Computed values

InGaAlSb3 (indium gallium aluminum antimonide) (Cm, No. 8); DFT-LDA; energy of mixing from Ga2AlSb3 and In2AlSb3 in the Cm structure: 4.526 meV/atom